Calculated properties

Crystal	Case	Functional	Remark	Initial-state O 1s core-level binding energy shift relative to the O average in the defect-free film [eV]	Initial-state O 1s core-level binding energy shift relative to the same atom in the defect-free structure [eV]
non-crystalline In-Ga oxide of metal composition In:Ga = 1:5	O atom (bonded to 2 Ga; 3.97 Å from the defect) at an O vacancy with two H 4.2 and 7.2 Å away (charge +2; as one H on metal and a hydroxyl; the missing O was bonded to 3 Ga; the metals nearest to the vacant site are Ga at 1.9 Å, Ga at 2.2 Å, Ga at 2.3 Å, Ga at 3.0 Å and Ga at 3.0 Å)	r²SCAN	not checked against measurements; a learned potential made the glass; without the cell's charged background, about 0.2 eV higher per unit of positive charge; with the core hole its sign may differ	-1.04	-0.05